OFR2 predicts that Ru<sub>8</sub>Ti<sub>11</sub>MgZr<sub>4</sub> (space group I4mm, No. 107) has a density of states N(E) averaged over approximately E<sub>F</sub> ± 0.4 eV of 0.742 states/eV per atom.

DD-r2SCANH gives bromine substituting for sulfur (site 6 of 7) in CdAg<sub>4</sub>Ge<sub>2</sub>S<sub>7</sub> (space group Cc, No. 9) (substituted fraction x = 1/14) a calculated maximum bandgap in the neighbourhood of the Fermi energy of 1.187 eV, a calculated occupied-unoccupied gap of 1.187 eV, a M<sub>tot</sub> per cell of 1 μB and a maximum spin magnetic moment on a single atom of 0.250 μB.

GGA-PBEsol gives the (110) surface of CoPtCu2 (space group P4mm) (5.6 Å film) a vacuum work function of 5.07 eV.

sX-LDA predicts that Bi<sub>2</sub>S<sub>2</sub>Te (space group R3m, No. 160) has a calculated E<sub>g</sub> of 1.00 eV.